Simulation summary

a HfMn2(10-10) slab (space group P6_3/mmc, No. 194) (top layer Mn, then 2 Hf) was studied in DFT (r2SCAN), where its local moment on the manganese atoms nearest the surface equals 3.93 μ_B.
Within hybrid DFT (HSE06), a Mg2GaPN4(010) slab (space group Pmn2_1, No. 31) (top layer 2 Mg, then 2 N, from the bulk band edges) is found to have an ionisation energy of 5.06 eV.
The random-alloy phase of Co0.25Fe0.75Si (space group P2_13, No. 198) was studied in DFT (r2SCAN), where its heat of formation equals -0.33 eV atom⁻¹.
Zn2GaF8 (space group P-1, No. 2) was studied in r2SCAN+rVV10, where its net spin moment equals 0.09 μB per atom.
Substitutional Zr on the La site in CaLaAgTe3 (space group P2_1/m, No. 11) was studied in r2SCAN+rVV10 with HSE06 band edges, where its (0/+) donor level above the valence band equals 1.02 eV and its (0/+) donor level below the conduction band equals 0.23 eV.
Se vacancy in MgZnSe2 (space group Pmn21) (site 2a at 0 0.38 0.26) was studied in r2SCAN+rVV10 with HSE06 band edges (remark: further charges may be stable), where its zero-phonon line (ZPL) for electron capture at q = +1 equals 1.73 eV, its Franck-Condon shift dFC for capture of an electron by a center of charge +1 equals 1.36 eV, its mean energy of the phonons coupled to electron capture by a center of charge +1 equals 12 meV, its lower limit of the Huang-Rhys parameter for electron capture at q = +1 equals 109.5 and its classical barrier height Eb for radiationless electron capture at defect charge +1 equals 0.03 eV.
A pair made of substitutional Ti on the Al site and substitutional C on the N site in wurtzite AlN was studied in hybrid DFT (HSE06), where its (0/+) donor level above the valence band equals 0.68 eV, its (0/+) donor level below the conduction band equals 4.92 eV, its (-/0) acceptor level above the valence band equals 4.71 eV and its (-/0) acceptor level below the conduction band equals 0.89 eV.
Antisite Hg on the Mg sublattice in MgHgO2 (space group R-3m, No. 166) was studied in r2SCAN with HSE06 band edges, where its number of unpaired electrons in the +2 charge state equals 2, its number of unpaired electrons in the +1 charge state equals 1 and its number of unpaired electrons in the 0 charge state equals 0.00.
Within r2SCAN with HSE06 band edges, substitutional S on the As site in skutterudite CoAs3 (defect formation energy minimized over growth conditions) (remark: further charges may be stable) is found to have a defect formation energy at mid-gap of 0.99 eV.
Within hybrid DFT (HSE06), an O interstitial in triclinic CaGe2O5 (remark: further charges may be stable) is found to have a (2-/0) transition level above the valence band of 2.92 eV and a (2-/0) transition level below the conduction band of 1.70 eV.
Interstitial H in HgZnS2 (space group P-4m2) was studied in hybrid DFT (HSE06), where its (0/+) donor level above the valence band equals 1.54 eV and its (0/+) donor level below the conduction band equals 0.00 eV.
a ZrCuSiP(100) slab (space group P4/nmm, No. 129) (top layer ZrCuSiP, then ZrCuSiP) was studied in DFT (r2SCAN), where its average surface stress (fxx + fyy)/2 (positive in tension) equals 1.0 N/m.
Al at infinite dilution in SrRu2P2 (space group I4/mmm, No. 139) was studied in DFT (r2SCAN) (remark: it replaces P), where its heat of solution ΔH_sol at the solubility limit equals 0.56 eV and its ΔV on adding the solute equals 3.0 Å³ per solute atom.
Within r2SCAN with HSE06 band edges, substitutional Se on the P site in PtSi3P2 (space group P1, No. 1) (under growth conditions most conducive to the defect, on the 1a site at (0.44, 0.68, 0.33)) (remark: further charges may be stable) is found to have a defect formation energy at mid-gap of 0.62 eV.
a Sc6As5Te(131) slab (space group C2/m, No. 12) (top layer Sc, then Sc4As5Te) was studied in DFT (r2SCAN), where its average surface stress (fxx + fyy)/2 (positive in tension) equals 1.8 N/m.
Substitutional C on the As site in B2AsP (space group P-4m2, No. 115) was studied in r2SCAN with HSE06 band edges, where its (-/0) acceptor level above the valence band equals 0.06 eV and its (-/0) acceptor level below the conduction band equals 1.75 eV.